DFT results

Sr2SbI [R-3m] by r²SCAN+rVV10 => K_0 26 GPa
Ca2PI [R-3m] by r²SCAN+rVV10 => K_0 38 GPa
Ca2SbCl [R-3m] by r²SCAN+rVV10 => K_0 30 GPa
Sr2SbBr [R-3m] by r²SCAN+rVV10 => K_0 26 GPa